NbPtS4 (P2/m, monoclinic) | r2SCAN+D3(BJ) | calculated energy gap 0.00 eV
Br6Rb2Re (Fm-3m, cubic) | LDA (VWN) (remark: not the ground state) | calculated energy gap 0.44 eV
IPdTe (P42/mmc, tetragonal) | HSE06 hybrid DFT | near-Fermi-level density of states (DOS, window half-width ≈ 0.4 eV) 0.263 states/eV per atom
AuCa2Sr (P4/mmm, tetragonal), Li atom occupying an Au lattice site (Li_Au), substituted fraction x = 1/8 | HSE06 hybrid DFT | near-Fermi-level density of states (DOS, window half-width ≈ 0.4 eV) 0.763 states/eV per atom
Al4Ni3Ti (I4/mmm, tetragonal), (100) surface, slab thickness = 5.8 Å | DFT (PBEsol) | surface energy γ 1.92 J/m2
CGe8Sn (R3m, rhombohedral), (11-20) surface, slab thickness = 5.9 Å | DFT (PBEsol) | near-Fermi-level density of states (DOS, window half-width ≈ 0.2 eV) 0.272 states/eV per atom
Ag2Al6Ga (C2/m, monoclinic), (100) surface, slab thickness = 16.9 Å | r2SCAN+SOC | vacuum work function 4.13 eV
AgZn2Zr (P4/mmm, tetragonal), Cu atom occupying a Zn lattice site (Cu_Zn), substituted fraction x = 1/16 | r2SCAN meta-GGA | substitution energy E_sub 0.43 eV
Al8Cu4Yb (Immm, orthorhombic), neutral antisite Yb on the Al sublattice (Yb_Al) (14-fold site), supercell size: 26 atoms, reference: pure elements | HSE06 hybrid DFT (remark: doubtful: it includes the strain energy of another functional's geometry) | E_f 1.66 eV
Mn2O7Ta2 (C2/m, monoclinic), (010) surface, slab thickness = 8.9 Å | HSE06 hybrid DFT (remark: not the ground state) | net magnetic moment μ 0.91 μB/atom
MgVRu2 (P4/mmm), (110) surface, 6.3 Å film | HSE06 hybrid DFT (remark: doubtful: it includes the strain energy of another functional's geometry) | surface energy γ 2.55 J/m2
CHfSZr (P-3m1, trigonal), Te atom occupying a S lattice site (Te_S), substituted fraction x = 1/8 | r2SCAN meta-GGA | near-Fermi-level density of states (DOS, window half-width ≈ 0.4 eV) 0.213 states/eV per atom
Ta8Pd (I4/mmm) | DFT (PBEsol) | volume per atom 17.3 A^3/atom
Mo4Nb3W (P4/mmm, tetragonal) | revTPSS | near-Fermi-level density of states (DOS, window half-width ≈ 0.4 eV) 0.580 states/eV per atom
MgN2V (R-3m, rhombohedral) | HSE06 hybrid DFT | maximum atom-resolved spin moment 0.910 Bohr magnetons
Zr2V3Mn (R-3m), Ti substituting for Zr, 1 in 8 | DFT (PBEsol) | near-Fermi-level density of states (DOS, window half-width ≈ 0.4 eV) 1.132 states/eV per atom